Calculated properties

formula; symmetry; method; remark; formation energy [eV per atom]
HfW; Pm-3m; LDA; doubtful: it includes the strain energy of another functional's geometry; 0.15
ordered Ta0.5Nb1.5CN; Pmm2; GGA-PBEsol; -; -0.83